transition-state theory on r²SCAN+rVV10 run on OH-terminated amorphous SiO2 (4.1 OH nm⁻²), dicobalt hexacarbonyl tert-butylacetylene adsorbed on a full inhibitor layer of (dimethylamino)trimethylsilane (bound by SiMe3(NMe2) + H* → SiC3H9* + C2H7N; 2.8 per nm²), slab cell with a surface area of 1.45 nm² (remark: not checked against measurements; one patch of a glass that a learned potential made; the slab has a lower form; with estimated vibrations) finished: log10 k_des (k_des in s⁻¹) for desorption of the intact molecule at 150 °C = 12.7
transition-state theory on optB88-vdW//r²SCAN+rVV10 run on bare Cu(111), (cyclopentadienyl)tris(dimethylamido)hafnium adsorbed on a full inhibitor layer of butyltrihydroxysilane (bound by Si(nBu)(OH)3 → SiC4H11O3* + ½ H2; 5.4 per nm²), less one molecule per cell,, 1.48 nm² cell (remark: not checked against measurements; the reference layer relaxed to a lower form; with estimated vibrations) finished: log10 k_des (k_des in s⁻¹) for desorption of the intact molecule at 150 °C = 11.2, log10 k_des (k_des in s⁻¹) for desorption of the intact molecule at 250 °C = 12.7